Computed values

Rb2ThCl2I4 in C2/m, neutral Rb vacancy, 36-atom cell, from the pure elements / r²SCAN / defect formation enthalpy ΔHf: 4.71 eV
Ca3Mg3In8 in C2/m, neutral Ca vacancy (17-fold site), 28-atom cell, from the pure elements / r²SCAN / defect formation enthalpy ΔHf: 1.97 eV
Pd-Ni-Cu compound PdNiCu in I4mm, neutral Cu on the Ni site, 27-atom cell, from the pure elements / r²SCAN (remark: doubtful: it includes the strain energy of another functional's geometry) / defect formation enthalpy ΔHf: -0.31 eV
yttrium telluride (Y₈Te) in P6̄2m, neutral Xe in an interstitial position, 27-atom cell, Y-rich / PBEsol / defect formation enthalpy ΔHf: 3.97 eV
Nb₅Si₂P in Fmmm, neutral P on the Si site, 32-atom cell, from the pure elements / AM05 (remark: doubtful: it includes the strain energy of another functional's geometry) / defect formation enthalpy ΔHf: -0.40 eV
Ti-Cu-Al compound TiCuAl₆ in Cmmm, neutral C in an interstitial position, 32-atom cell, from the pure elements / LDA (remark: doubtful: it includes the strain energy of another functional's geometry) / defect formation enthalpy ΔHf: 1.72 eV
potassium chromium oxide (K₃CrO₈) in I4̄2m, neutral Li in an interstitial position, 24-atom cell, from the pure elements / SCAN (remark: doubtful: it includes the strain energy of another functional's geometry) / defect formation enthalpy ΔHf: -1.26 eV
InAl₃As₂Sb₂ in P4̄m2, neutral As on the Al site (next to 2 As and 2 Sb), 32-atom cell, from the pure elements / LDA (remark: doubtful: it includes the strain energy of another functional's geometry) / defect formation enthalpy ΔHf: 1.73 eV